Computed values

DFT-HSE06 predicts that a C dangling bond (backed by three Si, a C adatom over a second-layer C) with added OH near the interface of SiO2 on the polar faces of 4H-SiC (0.4 Å into the amorphous SiO2 from interface 1, the Si face, (0001), of 4H-SiC against SiO2) (remark: one site in one model; the defect moves or rebonds away from this site; its depth differs with its charge) has a total spin magnetization in charge state +1 of 1 μ_B and a largest atomic Hirshfeld spin population, on Si, charge state +1 of 0.25 μ_B.